{"formula": "ordered Cd0.2Zn0.8Se", "sg": "R3m", "case": "biaxially strained by -1.5% in the (0001) plane", "xc": "r2SCAN+D3(BJ)", "energy relative to the unstrained cell [meV/atom]": 4.068, "mean in-plane stress, positive in tension [GPa]": -1.888}
{"formula": "Ti3Pt", "sg": "Pm-3n", "case": "+4.5% shear deformation between [001] and [110]", "xc": "PET-OMat-S (machine-learned potential)", "energy relative to the unstrained cell [meV/atom]": 5.613, "shear stress [GPa]": 2.645}
{"formula": "InAlN2", "sg": "R-3m", "case": "+1.2% biaxial strain in the (0001) plane", "xc": "r2SCAN meta-GGA", "energy relative to the unstrained cell [meV/atom]": 4.679, "mean in-plane stress, positive in tension [GPa]": 6.164}
{"formula": "Ga4In2PSb5", "sg": "P3m1", "case": "+2.4% biaxial strain parallel to (11-20), zero out-of-plane strain", "xc": "DFT (PBEsol)", "energy relative to the unstrained cell [meV/atom]": 12.16, "mean in-plane stress, positive in tension [GPa]": 2.644}
{"formula": "Mg3Nb2O8", "sg": "C2/m", "case": "-3% uniaxial strain along [001]", "xc": "r2SCAN meta-GGA", "energy relative to the unstrained cell [meV/atom]": 5.048, "uniaxial stress, positive in tension [GPa]": -4.516}
{"formula": "ordered Hg0.5Mg0.5Se", "sg": "Pmc21", "case": "+3.6% biaxial strain parallel to (001), zero out-of-plane strain", "xc": "DFT (PBEsol)", "energy relative to the unstrained cell [meV/atom]": 22.55, "mean in-plane stress, positive in tension [GPa]": 3.397}
{"formula": "chalcopyrite AgInSe2", "case": "-3% uniaxial strain parallel to [110]", "xc": "GAM", "energy relative to the unstrained cell [meV/atom]": 3.404, "uniaxial stress, positive in tension [GPa]": -1.133}
{"formula": "W3MoS2Se6", "sg": "P3m1", "case": "+1.5% biaxial strain parallel to (0001), zero out-of-plane strain", "xc": "rVV10", "energy relative to the unstrained cell [meV/atom]": 6.348, "mean in-plane stress, positive in tension [GPa]": 3.185}
{"formula": "Sr3Ag2Mg2P4", "sg": "P-3m1", "case": "biaxially strained by -2% in the (10-10) plane", "xc": "PET-OMAD-S (machine-learned potential)", "energy relative to the unstrained cell [meV/atom]": 6.671, "mean in-plane stress, positive in tension [GPa]": -2.434}
{"formula": "InGaAl2N4", "sg": "I-4", "case": "biaxially strained by +3% in the (001) plane", "xc": "CHGNet 0.3.0 (machine-learned potential)", "energy relative to the unstrained cell [meV/atom]": 9.160, "mean in-plane stress, positive in tension [GPa]": 3.669}
{"formula": "RbAg3Te2", "sg": "P-3m1", "case": "biaxially strained by +1.6% in the (0001) plane", "xc": "DFT-LDA", "remark": "doubtful: it relaxed to a cell whose proportions differ from the given one's by over 8%", "energy relative to the unstrained cell [meV/atom]": 1.243, "mean in-plane stress, positive in tension [GPa]": 0.388}
{"formula": "Bi2OS2", "sg": "Ibam", "case": "+1.5% shear deformation between [100] and [001]", "xc": "r2SCAN+D3(BJ)", "energy relative to the unstrained cell [meV/atom]": 0.157, "shear stress [GPa]": 0.184}
{"formula": "Ba2SrCu3O6", "sg": "C2/m", "case": "+0.8% biaxial strain in the (100) plane", "xc": "PET-OMAD-S (machine-learned potential)", "energy relative to the unstrained cell [meV/atom]": 1.248, "mean in-plane stress, positive in tension [GPa]": 1.760}
{"formula": "Au5Ag", "sg": "Cmmm", "case": "-1% uniaxial strain parallel to [010]", "xc": "PET-OMAD-S (machine-learned potential)", "energy relative to the unstrained cell [meV/atom]": 0.237, "uniaxial stress, positive in tension [GPa]": -0.449}
{"formula": "SiSSe", "sg": "C2/m", "case": "-1.5% biaxial strain in the (001) plane", "xc": "vdW-DF3-opt1", "remark": "doubtful: it relaxed to a cell whose proportions differ from the given one's by over 8%", "energy relative to the unstrained cell [meV/atom]": 2.876, "mean in-plane stress, positive in tension [GPa]": -1.207}
{"formula": "AgAl4", "sg": "R-3m", "case": "+1% uniaxial strain parallel to [11-20]", "xc": "EAM (force field)", "energy relative to the unstrained cell [meV/atom]": 0.382, "uniaxial stress, positive in tension [GPa]": 0.707}
{"formula": "ordered Mg0.5Hg0.5S", "sg": "P3m1", "case": "+0.75% uniaxial strain parallel to [1-100]", "xc": "r2SCAN meta-GGA", "energy relative to the unstrained cell [meV/atom]": 0.210, "uniaxial stress, positive in tension [GPa]": 0.369}
{"formula": "CsZn4P3", "sg": "P4/mmm", "case": "+1.2% uniaxial strain parallel to [001]", "xc": "DFT (PBEsol)", "energy relative to the unstrained cell [meV/atom]": 0.329, "uniaxial stress, positive in tension [GPa]": 0.605}
{"formula": "SnSi2Ge3", "sg": "Cm", "case": "+2% biaxial strain parallel to (001), zero out-of-plane strain", "xc": "PET-OMAD-S (machine-learned potential)", "energy relative to the unstrained cell [meV/atom]": 8.528, "mean in-plane stress, positive in tension [GPa]": 2.787}
{"formula": "NaSr2LaSe4", "sg": "P2/m", "case": "biaxially strained by -1.5% in the (001) plane", "xc": "DFT (PBEsol)", "energy relative to the unstrained cell [meV/atom]": 3.057, "mean in-plane stress, positive in tension [GPa]": -1.163}
{"formula": "AgAlSe2", "sg": "P3m1", "case": "biaxially strained by -1.5% in the (0001) plane", "xc": "r2SCAN meta-GGA", "energy relative to the unstrained cell [meV/atom]": 4.215, "mean in-plane stress, positive in tension [GPa]": -2.114}
{"formula": "ZnSnSb2", "sg": "I-42d", "case": "biaxially strained by +0.75% in the (110) plane", "xc": "r2SCAN+SOC", "energy relative to the unstrained cell [meV/atom]": 1.030, "mean in-plane stress, positive in tension [GPa]": 0.706}
{"formula": "Ta2NbWRu2", "sg": "Cmmm", "case": "+3% uniaxial strain parallel to [001]", "xc": "PET-OMAD-S (machine-learned potential)", "energy relative to the unstrained cell [meV/atom]": 9.031, "uniaxial stress, positive in tension [GPa]": 6.152}
{"formula": "BN", "sg": "P-6m2", "case": "under uniaxial strain of +1.5% in the [0001] direction, other dimensions fixed", "xc": "vdW-DF-cx", "energy relative to the unstrained cell [meV/atom]": 0.298, "uniaxial stress, positive in tension [GPa]": 0.701}